First-principles data

With QSGW, we obtain for In2PbZrO6 [R3] (on the lattice of Sc2PbZrO6) an onset of the high-absorption region (α ≥ 10/μm) of 5.128 eV, a reflectivity at 589 nm of 12.52 %, a refractive index n (λ = 589 nm) of 2.095, a k at 589 nm of 0.000, a refractive index n (λ = 193 nm) of 2.500 and a k at 193 nm of 0.541.
Calculations on scheelite-type LuVO4 [I41/a, tetragonal] with r2SCAN yield an onset of the high-absorption region (α ≥ 10/μm) of 3.451 eV, a reflectivity at 589 nm of 18.36 %, a refractive index n (λ = 589 nm) of 2.499, a k at 589 nm of 0.000 and a refractive index n (λ = 193 nm) of 2.135.
Calculations on PdGeS [Pca21, orthorhombic] with HSE06 yield an onset of the high-absorption region (α ≥ 10/μm) of 1.367 eV, a reflectivity at 589 nm of 46.95 %, a refractive index n (λ = 589 nm) of 4.850, a k at 589 nm of 1.532, a refractive index n (λ = 193 nm) of 1.683 and a k at 193 nm of 1.852.
With r2SCAN, we obtain for SnCd3S4 [Pm] an onset of the high-absorption region (α ≥ 10/μm) of 2.322 eV, a reflectivity at 589 nm of 25.31 %, a refractive index n (λ = 589 nm) of 3.001, a k at 589 nm of 0.257, a refractive index n (λ = 193 nm) of 2.137 and a k at 193 nm of 1.642.